First-principles data

Task: estimate the r2SCAN+rVV10 result for Tl2CO3 [C2/m, no. 12].
Answer: formation energy -1.24 eV atom⁻¹
As measured, Tl2CO3 (C2/m) has a formation enthalpy of -699 kJ/mol (monoclinic, 298 K).

Task: estimate the r2SCAN+rVV10 result for NiAs-type ScTe [P63/mmc].
Answer: formation energy -1.35 eV atom⁻¹

Task: estimate the r2SCAN result for G-phase Mg6Ni16Ge7.
Answer: formation energy -0.36 eV atom⁻¹

Task: estimate the r2SCAN+rVV10 result for Rb2CaCl4 [I4/mmm, no. 139].
Answer: formation energy -2.52 eV atom⁻¹